Computed values

At the DFT-PBE level, Nb3TaC4 (space group No. 187) (remark: doubtful) shows a density of states within about 0.2 eV of the Fermi level of 0.432 states/eV per atom.

According to rev-vdW-DF2, SnPbSbF (space group No. 38) has a density of states within about 0.2 eV of the Fermi level of 0.415 states/eV per atom and a mean Fermi velocity of 6.198 10⁵ m/s.

At the DFT-PBEsol level, Ta2Ge (space group No. 164) shows a density of states within about 0.2 eV of the Fermi level of 0.449 states/eV per atom, a mean Fermi velocity of 3.899 10⁵ m/s, a Drude plasma energy (mean over directions) of 4.093 eV, a Drude plasma energy (in the basal plane) of 4.096 eV, a Drude plasma energy (along c) of 4.089 eV and a resistivity times mean free path, ρλ (mean over directions) of 17.15 10⁻¹⁶ Ω m².

At the DFT-PBE level, Mn3CrGe4 (space group No. 146) (under uniaxial strain of -3.6% in the [0001] direction, other dimensions fixed) shows a density of states within about 0.2 eV of the Fermi level of 0.719 states/eV per atom, a spin polarisation near the Fermi level of 12.22 %, a largest spin moment on one atom of 1.871 μB, an energy relative to the unstrained cell of 11.23 meV/atom and a uniaxial stress, positive in tension of -7.749 GPa.

At the DFT-PBEsol level, GaAgC (space group No. 216) shows a density of states within about 0.2 eV of the Fermi level of 0.187 states/eV per atom and a mean Fermi velocity of 6.333 10⁵ m/s.

According to MS2, Al5Ag2Co (space group No. 164) (under uniaxial strain of +1.6% in the [0001] direction, other dimensions fixed) has a density of states within about 0.2 eV of the Fermi level of 0.380 states/eV per atom, a spin polarisation near the Fermi level of -16.49 % and a largest spin moment on one atom of 1.142 μB.

According to DFT-r2SCAN, WC-type NbN (space group No. 187) (at a pressure of 3 GPa) has a density of states within about 0.2 eV of the Fermi level of 0.086 states/eV per atom.

At the DFT-PBE level, MnAl (space group Pm-3m) shows a density of states within about 0.2 eV of the Fermi level of 0.978 states/eV per atom, a mean Fermi velocity of 2.833 10⁵ m/s, a spin polarisation near the Fermi level of -83.39 % and a largest spin moment on one atom of 1.811 μB. In experiments on MnAl (τ, P4/mmm), the ordered moment is 1.94 μB (for Mn).

At the DFT-PBEsol level, IrCo2 (space group P-3m1) (remark: not the ground state) shows a density of states within about 0.2 eV of the Fermi level of 1.322 states/eV per atom, a mean Fermi velocity of 3.160 10⁵ m/s, a spin polarisation near the Fermi level of -17.58 % and a largest spin moment on one atom of 1.620 μB.

At the WC level, Ni2Co3Fe3 (space group No. 47) shows a density of states within about 0.2 eV of the Fermi level of 1.024 states/eV per atom, a spin polarisation near the Fermi level of -37.48 % and a largest spin moment on one atom of 2.570 μB.

According to DFT (LDA), C15 TiCo2 (space group Fd-3m) has a density of states within about 0.2 eV of the Fermi level of 1.295 states/eV per atom.

At the RPBE level, LaTiO2S (space group P4/mmm) shows a density of states within about 0.2 eV of the Fermi level of 0.388 states/eV per atom.

According to DFT (LDA), α-TiO (space group No. 12) (under biaxial strain of +2% in the (001) plane) has a density of states within about 0.2 eV of the Fermi level of 0.350 states/eV per atom, an energy relative to the unstrained cell of 11.17 meV/atom and a mean in-plane stress, positive in tension of 8.303 GPa.

According to rev-vdW-DF2, NbSTe (space group No. 160) has a density of states within about 0.2 eV of the Fermi level of 1.115 states/eV per atom and a mean Fermi velocity of 1.864 10⁵ m/s.

According to DFT-PBEsol, RuZrSi (space group No. 189) (under biaxial strain of +3% in the (11-20) plane) has a density of states within about 0.2 eV of the Fermi level of 0.455 states/eV per atom, an energy relative to the unstrained cell of 28.96 meV/atom and a mean in-plane stress, positive in tension of 9.712 GPa.

According to WC, Fe4Rh (space group No. 166) has a density of states within about 0.2 eV of the Fermi level of 1.393 states/eV per atom, a spin polarisation near the Fermi level of 2.28 % and a largest spin moment on one atom of 2.517 μB.